Task: estimate the DFT-r2SCAN result for Ta-site Mo (MoTa) in Ta₄AlSi (tantalum aluminum silicide) (P4/mcc) (1/16 substitution).
Answer: lattice constant a 6.231 Å, lattice constant c 5.087 Å, mean distance from the doped site to its 5 nearest neighbours 2.650 Å and change in volume per atom -0.608 %

Task: estimate the HISS result for the (110) surface of Hf4MnRh3 (P4/mmm) (9.1 Å film).
Answer: density of states within about 0.2 eV of the Fermi level 0.312 states/eV per atom

Task: estimate the DFT-HSE06 result for the intermetallic ScFeAl₂(110) surface (P4/mmm) (4.1 Å thick film).
Answer: density of states within about 0.2 eV of the Fermi level 0.342 states/eV per atom and largest spin moment on one atom 2.901 μB

Task: estimate the rev-vdW-DF2 result for a free-standing 2D crystal of SbSe (C2/m) (1L).
Answer: computed band gap 0.00 eV

Q: What does PET-MAD-S 1.6 (machine-learned potential) give for Te-site Se (SeTe) (next to 3 Mo) in WMoTe₄ (tungsten molybdenum telluride) (P6̄m2) (1/16 substitution) (remark: doubtful: it includes the strain energy of another functional's geometry)?
A: The substitution energy is -0.57 eV.

Q: What does DFT-r2SCAN give for a (001)-oriented slab of intermetallic Ca₃Mg₂In₂ (thickness: approx. 10 Å, indexing: ordered cell, substitution: Sr for outermost Ca)?
A: The work function is 2.33 eV.

Task: estimate the PBEsol+DMFT result for a neutral C vacancy (VC) in epsilon carbide (Fe₃C) (simulation box of 24 atoms).
Answer: largest lasting moment of a d shell in the paramagnet 1.855 μB and largest instantaneous moment of a d shell 2.422 μB

Q: What does DFT-PBEsol give for Ta-site Zr (ZrTa) (8-fold site) in intermetallic TaMo (I4/mmm) (1/16 substitution)?
A: The substitution energy is 0.58 eV.

Task: estimate the DFT-HSE06 result for a (100) slab of MgPb₄Se₅ (magnesium lead selenide) (C2/m) (12.2 Å thick film).
Answer: ionization potential 4.69 eV

When TaB2 (P6/mmm) is measured, the work function is 4.06 eV (extrapolated to 0 K from linear high-temperature dependence).
Q: What does r2SCAN+D3(BJ)+SOC give for a (100) slab of TaB₂ (tantalum boride) (I4₁/amd) (9.5 Å thick film)?
A: The work function is 5.06 eV.

Task: estimate the rVV10 result for a neutral Se vacancy (VSe) (site 5 of 5) in W₂Mo₃S₅Se₅ (Cm) (relative to the pure elements, supercell of 30 atoms).
Answer: formation energy 2.49 eV

Task: estimate the r2SCAN+rVV10 result for Ta-site Mo (MoTa) in ScGe₂TaO₈ (I4̄) (1/4 substitution).
Answer: net spin moment of the cell 1 μB and largest spin moment on one atom 0.675 μB

Q: What does PET-OMat-S (machine-learned potential) give for a neutral Hf vacancy (VHf) (next to 10 Cu, 2 Ga and 2 Hf) in intermetallic Hf₂Cu₃Ga (Fmmm) (relative to the pure elements, supercell of 36 atoms)?
A: The formation energy is 2.46 eV.

Q: What does DFT-r2SCAN give for InAuAs₂ (indium gold arsenide) (C2/m)?
A: The lattice constant a is 11.58 Å, the lattice constant b is 3.684 Å, the lattice constant c is 4.385 Å, the density is 8.575 g/cm³, the mean distance to the nearest neighbour is 2.589 Å and the β of the conventional cell is 107.2 °.

Task: estimate the r2SCAN+SOC result for Ga-site Ge (GeGa) in Zr₂GaC (zirconium gallium carbide) (R3m) (1/7 substitution).
Answer: substitution energy -0.41 eV

Q: What does r2SCAN+D3(BJ) give for Be₆SeS₅ (P31m)?
A: The mean electron effective mass is 0.51 electron masses.